{"compound": "TiRhPtZn", "space_group": "I-4m2", "method": "r²SCAN+SOC", "volume per atom [A^3/atom]": 14.3}
{"compound": "RbNaMgCdBi2", "space_group": "Pmm2", "method": "DFT-r2SCAN", "volume per atom [A^3/atom]": 34.1}
{"compound": "RbTl₂NbSe₄", "space_group": "I-42m", "method": "DFT-PBEsol", "volume per atom [A^3/atom]": 31.1}
{"compound": "V2Pt3", "space_group": "I4/mmm", "method": "MACE-MPA-0 (machine-learned potential)", "volume per atom [A^3/atom]": 14.6}
{"compound": "TaOBr₂I", "space_group": "C2/m", "method": "rev-vdW-DF2", "volume per atom [A^3/atom]": 27.6}
{"compound": "Mg₃Y₃CuSi₂", "space_group": "P-62m", "method": "DFT-r2SCAN", "volume per atom [A^3/atom]": 21.2}
{"compound": "SrCaAg", "space_group": "C2/m", "method": "DFT-PBEsol", "volume per atom [A^3/atom]": 33.6}
{"compound": "MgHgZnS₃", "space_group": "Imm2", "method": "DFT-r2SCAN", "volume per atom [A^3/atom]": 22.6}